formula; symmetry; case; theory; remark; overall reaction energy per atom removed [eV]
α-AlF3(01-12), six-coordinated site; -; reaction Al* + 3 F* + SiI4(g) → Al vacancy + AlF2I(g) + SiFI3(g) at a top Al atom (originally bonded to 6 F), 1.92 nm² cell; RPBE//r²SCAN+rVV10; r2SCAN+rVV10 missed its lab check on which materials etch; 3.11
HfF4(100) slab with one more HfF4 unit; -; reaction Hf* + 4 F* + 2 CO(g) → HfF4(CO)2(g) at the added Hf atom (originally bonded to 6 F), 1.52 nm² cell; RPBE//r²SCAN+rVV10; not checked against measurements; -0.27
β-PbF2(111); -; reaction Pb* + 2 F* + 2 pyridine(g) → Pb vacancy + PbF2(py)2(g) (py = pyridine) at a top Pb atom (originally bonded to 7 F), 1.35 nm² cell; RPBE//r²SCAN+rVV10; "not checked against measurements; the vacancy's form may be peculiar to r2SCAN+rVV10"; 2.12
bulk crystalline GaF3; R-3c; etch reaction GaF3(s) + iPrOH(g) → GaF2(OiPr)(g) + HF(g); HSE06-D3(BJ)//r²SCAN+rVV10; only r2SCAN+rVV10 has a lab check's verdict; 2.66
(110) surface of CuCl; -; reaction Cu* + Cl* + en(g) → Cu vacancy + CuCl(en)(g) (en = ethylenediamine) at a top Cu atom (originally bonded to 3 Cl), 1.60 nm² cell; ωB97M-V//r²SCAN+rVV10; "not checked against measurements; the whole slab distorted, so it may not be the real surface"; 0.82
fluorinated (-111) surface of monoclinic HfO2 with 18.3 F atoms per nm²; -; "reaction Hf* + 4 F* + SiCl4(g) → Hf vacancy + HfF3Cl(g) + SiFCl3(g) at a top Hf atom (originally bonded to 6 F; already out on the surface, 6.3 Å from its lattice site), in a rebuilt form of the surface, 1.31 nm² cell"; ωB97M-V//r²SCAN+rVV10; "r2SCAN+rVV10 missed its lab check on which materials etch; the surface has many rebuilt forms, and lower ones may exist; the surface is metastable, as it has a lower form"; 2.24